HSE06 on r2SCAN geometries predicts that an O atom (bonded to 2 Ga and 1 Zn; 2.59 Å from the defect) at interstitial H (charge -1; as H on metal; nearest metals Zn at 1.7 Å, Ga at 1.7 Å, Ga at 2.6 Å, Ga at 2.6 Å and Ga at 3.3 Å) in a-GaZnO (Ga:Zn = 5:1) (remark: such values missed their lab check; a learned potential made the glass; usually not the lowest form at this charge) has a ¹⁷O quadrupole coupling C_Q (eQV_zz/h) of 5.66 MHz. r²SCAN gives an O atom (bonded to 2 In, 1 Ga and 1 Zn at 2.01 to 2.11 Å) in amorphous In-Ga-Zn oxide (In:Ga:Zn = 3:2:1) (defect-free, quenched sample 7) (remark: such values missed their lab check; a learned potential made the glass) a ¹⁷O quadrupole coupling C_Q (eQV_zz/h) of 2.45 MHz and an EFG tensor asymmetry of 0.72.